Crystal; Symmetry; Case; Functional; Remark; Result
Cu4Zn2SnGeSe8; Amm2; -; AK13; doubtful: the gap is so narrow that the bands may be inverted; mean electron mass 0.11 m_e
orthorhombic BeZnS2 (010) surface; Pmn2_1, #31; film thickness 14.5 Å; HLE17; -; electron affinity 3.35 eV
CuPN2; I-42d; Te substituting for Cu, 1 in 8; r2SCAN+rVV10; doubtful: it includes the strain energy of another functional's geometry; substitution energy 6.33 eV
tetragonal ordered ZnS0.25Te0.75 (100) surface; I-42m, #121; film thickness 14.7 Å; HSE06; -; computed band gap 1.62 eV